Calculated properties

r²SCAN+SOC predicts that a neutral vacancy on the Au sublattice (12-fold site) in Al2 Au3 in #166 (35-atom supercell, Au-rich conditions) (remark: doubtful: it includes the strain energy of another functional's geometry) has an E_form of 0.8 eV.

PET-OMat-S (machine-learned potential) predicts that a neutral vacancy on the Mo sublattice (site 4 of 4) in Cr3 Mo5 N8 in #25 (pure-element reservoirs, 32-atom supercell) has an E_form of 0.4 eV.

r2SCAN meta-GGA gives the neutral Cu self-interstitial in Au3 Cu2 In3 Pd1 in #189 (pure-element reservoirs, 27-atom supercell) (remark: doubtful) an E_form of 0.4 eV.

rVV10 gives the neutral S self-interstitial in Ga2 In2 S3 Se3 in #8 (pure-element reservoirs, 30-atom supercell) an E_form of 0.8 eV.

PET-MAD-S 1.6+D3(BJ) (machine-learned potential) predicts that neutral antisite S on the Sn sublattice (site 3 of 3) in Ge1 S1 Se7 Sn3 in #156 (pure-element reservoirs, 48-atom supercell) has an E_form of 2.4 eV.

BEEF-vdW predicts that neutral antisite Cu on the B sublattice (site 2 of 4) in B4 Cu1 Li6 O10 in #1 (pure-element reservoirs, 42-atom supercell) (remark: doubtful: it includes the strain energy of another functional's geometry) has an E_form of 6.6 eV.

mBEEF predicts that a neutral He interstitial in Cs2ZnS2 in Ibam (30-atom cell, from the pure elements) (remark: doubtful: it includes the strain energy of another functional's geometry) has an E_form of 0.2 eV.

rev-vdW-DF2 predicts that a neutral vacancy on the Pt sublattice in Ca1 P1 Pt1 in #164 (pure-element reservoirs, 54-atom supercell) (remark: doubtful: it includes the strain energy of another functional's geometry) has an E_form of 1.6 eV.